First-principles data

## bare ruthenium(0001), H2 adsorbed on a full inhibitor layer of (diethylamino)trimethylsilane (bound by SiMe3(NEt2) → SiC7H18N* + ½ H2; 1.9 per nm²), 1.57 nm² periodic slab model
r²SCAN+rVV10 results
remark: includes a rearrangement of the surface; the adsorbed molecule has a nearly broken bond
shortest distance from the molecule's H to the surface's Ru: 1.68 Å
elongation of the molecule's most stretched H-H bond on adsorption: 33 %
net Bader charge of the adsorbed molecule: -0.12 e